First-principles data

We ran HSE06 ΔSCF on r2SCAN+rVV10 geometries on an N atom (in C3H10HfNO2; bonded to 2 C and Hf) of the adsorbed product of the step O-Hf(NEtMe)2(OH)* + H2O → O-Hf(NEtMe)(OH)2* + HNEtMe (earlier: Hf(NEtMe)4 binds at O-H and loses NEtMe as HNEtMe, then H2O replaces the grafted group's NEtMe with OH, releasing HNEtMe) on α-cristobalite SiO2(101) with 4.9 single silanols per nm² (coverage 0.61 per nm²) (remark: its lab check passed, but had no case like this; the product may have lower forms) and found that its N 1s core-electron binding energy (CEBE) from the adsorbate-free substrate's vacuum level on a scale anchored to one measured line is 403.46 eV.

We ran PBEsol ΔSCF on r2SCAN+rVV10 geometries on a surface N atom (bonded to 3 Si, and to Hf of the adsorbate; 1.5 Å below the adsorbate-free surface's top heavy atom) beside intact adsorbed HfBr4 on amorphous Si₃N₄ with areal densities of 4.3 × 10¹⁴ NH₂/cm² and 4.3 × 10¹⁴ NH/cm² (surface coverage 0.86 nm⁻²) (remark: its lab check passed, but had no case like this; one small patch, and a learned potential made the glass; the surface is metastable, as it has a lower form; at best metastable, as a reacted form is lower) and found that its N 1s core-electron binding energy (CEBE) from the adsorbate-free substrate's vacuum level on a scale anchored to one measured line is 402.12 eV and its ΔEB(N 1s) relative to the substrate line is 0.96 eV.